substitutional F on the O site in amorphous Ga-Zn-O (Ga:Zn = 1:1) by DD-PBE0 (remark: a learned potential made the glass; not checked against measurements) => site-to-site standard deviation of the oxygen vacancy filling energy (from ½F2, charge 0 → +1, E_F at the conduction band minimum) 0.38 eV, site-to-site standard deviation of the oxygen vacancy filling energy (from ½F2, charge +2 → +1, E_F at the conduction band minimum) 0.53 eV
substitutional N on the O site in amorphous Ga-Zn-O (Ga:Zn = 2:1) by HSE06 (relaxed in HSE06) (remark: a learned potential made the glass; not checked against measurements, and a related check on crystals missed) => site-to-site standard deviation of the oxygen vacancy filling energy (from ½N2, charge 0 → -1, E_F at the conduction band minimum) 0.53 eV, site-to-site standard deviation of the oxygen vacancy filling energy (from ½N2, charge +2 → -1, E_F at the conduction band minimum) 0.80 eV
substitutional F on the O site in amorphous In-Zn-O (In:Zn = 1:5) by HSE06 (relaxed in HSE06) (remark: a learned potential made the glass; not checked against measurements; the sites that gave a value needn't be typical) => site-to-site standard deviation of the oxygen vacancy filling energy (from ½F2, charge 0 → +1, E_F at the conduction band minimum) 0.34 eV, site-to-site standard deviation of the oxygen vacancy filling energy (from ½F2, charge +2 → +1, E_F at the conduction band minimum) 0.34 eV